Calculated properties

VCuI<sub>2</sub>F (space group P2/m, #10) (with the lattice vectors of VCuBr<sub>2</sub>F) was studied in r2SCAN, where its maximum local spin moment equals 2.591 Bohr magnetons.
Within PBE, Fe<sub>2</sub>Pd<sub>3</sub>CuC (space group Fd-3m, #227) is found to have a maximum local spin moment of 2.790 Bohr magnetons.
When Sr2MnO4 (I4/mmm) is measured, the ordered moment is 2.42 μB (K2NiF4 type, for Mn, along c, neutron diffraction). Sr2MnO4 (space group I4/mmm) was studied in PBEsol, where its maximum local spin moment equals 2.592 Bohr magnetons.
Within HSE06, BiMnSe<sub>3</sub> (space group C2/m, #12) is found to have a maximum local spin moment of 3.702 Bohr magnetons.
Mg<sub>7</sub>CuO<sub>8</sub> (space group P2/m, #10) was studied in r2SCAN+rVV10, where its maximum local spin moment equals 0.664 Bohr magnetons.
Li<sub>2</sub>MnV<sub>3</sub>O<sub>8</sub> (space group R3m, #160) (under an applied pressure of 8 GPa) was studied in mBJ, where its maximum local spin moment equals 4.167 Bohr magnetons.
V<sub>5</sub>B<sub>2</sub>As (space group I4/mcm, #140) was studied in PBE, where its maximum local spin moment equals 0.000 Bohr magnetons.
K<sub>3</sub>Na<sub>3</sub>NiO<sub>4</sub> (space group P6<sub>3</sub>mc, #186) was studied in PBE+U, where its maximum local spin moment equals 1.760 Bohr magnetons.
Within r2SCAN, NaMnS<sub>2</sub>O<sub>8</sub> (space group P321, #150) is found to have a maximum local spin moment of 4.120 Bohr magnetons.
A sheet of AlCoP2S6 was studied in LDA, where its maximum local spin moment equals 1.642 Bohr magnetons.
Within PBE, LaMnGe2 (space group I41/amd) is found to have a maximum local spin moment of 3.290 Bohr magnetons.
Within PBE+U, CdNiO2 (space group R-3m) (+2.4% biaxial strain in the (0001) plane, other dimensions held) is found to have a maximum local spin moment of 1.737 Bohr magnetons, a strain-induced change in total energy of 13.80 meV atom⁻¹ and an average of the two in-plane principal stresses (tension taken as positive) of 7.538 GPa.